First-principles data

α-cristobalite SiO$_2$(101) surface with 4.9 OCH$_3$ groups per nm², surface O atom (bonded to C and Si, and to Al of the adsorbate; 0.9 Å below the adsorbate-free surface's top heavy atom) beside reacted AlCl3 (split into AlCl2 (on O) and CH3Cl (with CH3 from the slab, with no bond to the surface)), coverage 0.61 per nm² / HSE06 ΔSCF on r²SCAN+rVV10 geometries (remark: its lab check passed, but had no case like this; other products may be lower) / binding energy E$_b$ of the oxygen 1s level with respect to the vacuum level of the surface without adsorbates (calibrated to one measured line): 538.82 eV / O 1s binding energy shift relative to the substrate peak: 2.02 eV
amorphous HfO2 with 6.7 F per nm², O atom (in CHO2; bonded to C, and to Hf of the surface; one of 2 alike) of reacted HCOOH (split into CHO2 (on Hf) and H (on O)), coverage 0.84 per nm² / r²SCAN ΔSCF on r²SCAN+rVV10 geometries (remark: its lab check passed, but had no case like this; one small patch, and a learned potential made the glass; the surface is metastable, as it has a lower form; other products may be lower) / binding energy E$_b$ of the oxygen 1s level with respect to the vacuum level of the surface without adsorbates (calibrated to one measured line): 537.48 eV / O 1s binding energy shift relative to the substrate peak: 1.85 eV / O 1s CLS in the initial-state approximation, relative to the substrate peak: 0.74 eV / final-state contribution to the O 1s core-level shift relative to the substrate peak: 1.11 eV